With GGA-PBEsol, we obtain for trigonal triuranium octoxide in #162 (+3.6% shear strain between [1-100] and [11-20]) an avg. NN distance r_NN of 2.115 Å, a shortest center-to-vertex distance in the O coordination polyhedron of 2.065 Å and a maximum first-shell O–neighbour separation r_max of 2.671 Å.

With r²SCAN, we obtain for a sheet of PdNb2Te6 an avg. NN distance r_NN of 2.722 Å, a vertical height h between the lowest and highest atoms of 4.235 Å, a cell parameter a of 3.597 Å, a b-axis lattice constant of 20.28 Å and an average distance from the Te site to its 3 nearest neighbors of 2.802 Å.